Task: estimate the r²SCAN result for a neutral potassium vacancy (site 2 of 2) in monoclinic K$_{2}$Mn$_{3}$S$_{4}$ (No. 13) (calculated in a cell of 36 atoms) (remark: not the ground state).
Answer: mean outward shift of the defect site's first shell of neighbours -0.064 Å and largest shift of a host atom 0.533 Å

Task: estimate the r²SCAN result for a neutral sulfur vacancy (site 3 of 8) in monoclinic Cd$_{3}$Hg$_{4}$S$_{8}$Zn (No. 6) (calculated in a cell of 32 atoms).
Answer: mean outward shift of the defect site's first shell of neighbours -0.301 Å and largest shift of a host atom 0.761 Å

Task: estimate the r²SCAN result for a neutral Au-on-Pd antisite in Pd2AuZn3 (P4/mmm) (24-atom cell).
Answer: mean outward shift of the defect site's first shell of neighbours 0.034 Å and largest shift of a host atom 0.170 Å

Task: estimate the r²SCAN result for a neutral platinum vacancy (7-fold site) in monoclinic Ca$_{3}$Pt$_{7}$Zn$_{2}$ (No. 12) (calculated in a cell of 36 atoms).
Answer: mean outward shift of the defect site's first shell of neighbours -0.017 Å and largest shift of a host atom 0.095 Å

Task: estimate the r²SCAN result for a neutral sulfur vacancy in orthorhombic Ag$_{2}$RaS$_{4}$Sn (No. 23) (calculated in a cell of 32 atoms).
Answer: mean outward shift of the defect site's first shell of neighbours -0.396 Å and largest shift of a host atom 0.508 Å

Task: estimate the r²SCAN result for a neutral N vacancy (4-fold site) in PdNi3N (Cm) (30-atom cell).
Answer: mean outward shift of the defect site's first shell of neighbours -0.163 Å and largest shift of a host atom 0.220 Å

Q: What does r²SCAN give for a neutral tungsten vacancy in tetragonal SiW$_{2}$ (No. 140) (calculated in a cell of 24 atoms)?
A: The mean outward shift of the defect site's first shell of neighbours is -0.028 Å and the largest shift of a host atom is 0.186 Å.

Task: estimate the r²SCAN result for a neutral copper vacancy in trigonal CaCu$_{2}$P$_{2}$Sr (No. 164) (calculated in a cell of 24 atoms).
Answer: mean outward shift of the defect site's first shell of neighbours 0.046 Å and largest shift of a host atom 0.103 Å

Q: What does r²SCAN give for a neutral fluorine vacancy (site 3 of 3) in triclinic F$_{6}$GaPd (No. 2) (calculated in a cell of 32 atoms) (remark: doubtful: the result may have an error that comes from the set-up or the analysis)?
A: The mean outward shift of the defect site's first shell of neighbours is 0.247 Å.

Q: What does r²SCAN give for a neutral F vacancy (site 3 of 3) in BaCuCoF6 (C2) (27-atom cell)?
A: The mean outward shift of the defect site's first shell of neighbours is 0.002 Å and the largest shift of a host atom is 0.518 Å.

Q: What does r²SCAN give for a neutral Ba vacancy (site 2 of 3) in Ba5LaO6 (C2/m) (36-atom cell)?
A: The mean outward shift of the defect site's first shell of neighbours is 0.218 Å and the largest shift of a host atom is 0.304 Å.

Task: estimate the r²SCAN result for a neutral phosphorus vacancy in orthorhombic CoMoP (No. 62) (calculated in a cell of 24 atoms).
Answer: mean outward shift of the defect site's first shell of neighbours -0.077 Å and largest shift of a host atom 0.321 Å

Q: What does r²SCAN give for a neutral phosphorus-on-nitrogen antisite defect (site 2 of 2) in monoclinic Al$_{6}$AsN$_{2}$P$_{3}$ (No. 8) (calculated in a cell of 36 atoms)?
A: The mean outward shift of the defect site's first shell of neighbours is 0.329 Å and the largest shift of a host atom is 0.354 Å.

Q: What does PBEsol give for a neutral Ni vacancy (next to 4 Ni and 8 Pt) in MnPt4Ni5 (P4/m) (30-atom cell)?
A: The mean outward shift of the defect site's first shell of neighbours is -0.017 Å and the largest shift of a host atom is 0.035 Å.

Q: What does r²SCAN give for a neutral lead-on-sulfur antisite defect (site 1 of 2) in triclinic Pb$_{8}$S$_{4}$SeTe$_{3}$ (No. 2) (calculated in a cell of 32 atoms)?
A: The mean outward shift of the defect site's first shell of neighbours is 0.135 Å and the largest shift of a host atom is 0.261 Å.

Q: What does r²SCAN give for a neutral platinum-on-magnesium antisite defect in cubic HfMgPdPt (No. 216) (calculated in a cell of 32 atoms)?
A: The mean outward shift of the defect site's first shell of neighbours is 0.094 Å and the largest shift of a host atom is 0.116 Å.

Q: What does r²SCAN give for a neutral Rh vacancy (11-fold site) in YRh4Ga2Al (R-3m) (32-atom cell)?
A: The mean outward shift of the defect site's first shell of neighbours is -0.039 Å and the largest shift of a host atom is 0.168 Å.

Q: What does r²SCAN give for a neutral Ta vacancy (site 3 of 3) in Ta3W2N5 (Amm2) (50-atom cell)?
A: The mean outward shift of the defect site's first shell of neighbours is 0.086 Å and the largest shift of a host atom is 0.107 Å.

Task: estimate the r²SCAN result for a neutral Br-on-Cl antisite in Sr3AsClBr2 (P4/mmm) (28-atom cell).
Answer: mean outward shift of the defect site's first shell of neighbours 0.066 Å and largest shift of a host atom 0.066 Å

Q: What does PBEsol give for a neutral Mn vacancy in H2MnAsO5 (C2/c) (36-atom cell) (remark: not the ground state)?
A: The mean outward shift of the defect site's first shell of neighbours is 0.086 Å and the largest shift of a host atom is 0.744 Å.

Task: estimate the r²SCAN result for a neutral barium vacancy in orthorhombic Al$_{2}$BaPt (No. 63) (calculated in a cell of 32 atoms).
Answer: mean outward shift of the defect site's first shell of neighbours -0.056 Å and largest shift of a host atom 0.368 Å

Q: What does r²SCAN give for a neutral gold vacancy in hexagonal AuC$_{2}$SiTa$_{4}$ (No. 187) (calculated in a cell of 32 atoms)?
A: The mean outward shift of the defect site's first shell of neighbours is -0.018 Å and the largest shift of a host atom is 0.066 Å.

Task: estimate the HSE06 result for a neutral tellurium-on-sulfur antisite defect (site 1 of 3) in monoclinic S$_{3}$Se$_{2}$TeZn$_{6}$ (No. 8) (calculated in a cell of 36 atoms).
Answer: mean outward shift of the defect site's first shell of neighbours 0.214 Å and largest shift of a host atom 0.256 Å

Q: What does r²SCAN give for a neutral oxygen vacancy in thenardite-type cadmium orthosilicate (calculated in a cell of 28 atoms)?
A: The mean outward shift of the defect site's first shell of neighbours is -0.152 Å and the largest shift of a host atom is 0.369 Å.